Computed values

## amorphous InGaZnO$_{4}$ quenched at 270 K/ps, In atom (neighbours O at 2.02, 2.03, 2.04 and 2.06 Å; nearest metal In at 3.14 Å; 2.27 Å from the defect) at an O vacancy (charge +2; the missing O was bonded to 2 In, 1 Ga and 1 Zn; nearest metals In at 2.3 Å, Zn at 2.5 Å, In at 3.0 Å, Ga at 3.3 Å and Ga at 3.4 Å)
r2SCAN results
remark: such values missed their lab check, which had only other elements; a learned potential made the glass; includes a lasting rearrangement of the glass; the sign means little, as η is near 1
quadrupole coupling constant C_Q of ¹¹⁵In: 309 MHz
electric field gradient asymmetry parameter: 0.91